Calculated properties

PBEsol predicts that Bi₂ScFeO₆ [R3] has a magnetization M of 0.50 μB/atom.
PET-OMAD-S (machine-learned potential) gives CoNiAl2 [P4/mmm] (-1.2% biaxial strain in the (100) plane) a ΔE vs. the undeformed cell of 2.292 meV atom⁻¹ and an average in-plane stress (σxx + σyy)/2 (tensile > 0) of -2.564 GPa.